DFT results

TiNb<sub>2</sub>RuN<sub>4</sub> in Pmm2 / HISS / density of states within about 0.2 eV of the Fermi level: 0.117 states/eV per atom
HfPtCu4 in F-43m / SOGGA11 / density of states within about 0.2 eV of the Fermi level: 0.490 states/eV per atom
SrCa<sub>2</sub>Zn<sub>2</sub> in Cmmm / DFT-r2SCAN / density of states within about 0.2 eV of the Fermi level: 0.850 states/eV per atom
SrCaCu<sub>2</sub>Ga<sub>2</sub> in P-3m1 / DFT-HSE06 / density of states within about 0.2 eV of the Fermi level: 0.568 states/eV per atom
HfGe in Cmcm / AM05 / density of states within about 0.2 eV of the Fermi level: 0.302 states/eV per atom / energy relative to the Fm-3m structure: -85.56 meV/atom
Z-phase NbCrN, +1% uniaxial strain along [001] / OFR2 / density of states within about 0.2 eV of the Fermi level: 0.376 states/eV per atom / energy relative to the unstrained cell: 1.516 meV/atom / uniaxial stress, positive in tension: 4.536 GPa
V4C2SSe in P-6m2 / r²SCAN+SOC / density of states within about 0.2 eV of the Fermi level: 0.630 states/eV per atom
NbAu<sub>3</sub> in P4/nmm / r²SCAN-L / density of states within about 0.2 eV of the Fermi level: 0.681 states/eV per atom
VW<sub>2</sub>S<sub>4</sub> in C2/m / DFT-PBEsol / density of states within about 0.2 eV of the Fermi level: 0.663 states/eV per atom / spin polarisation near the Fermi level: 4.71 % / largest spin moment on one atom: 0.211 μB
YV2Ga2 in I4/mmm, at 15 GPa / AM05 / density of states within about 0.2 eV of the Fermi level: 0.897 states/eV per atom
YSc<sub>2</sub>Al<sub>6</sub> in P6/mmm / DFT (LDA) / density of states within about 0.2 eV of the Fermi level: 0.390 states/eV per atom
Zr<sub>4</sub>RuPd in P4/mmm / PBEsol+SOC / density of states within about 0.2 eV of the Fermi level: 0.840 states/eV per atom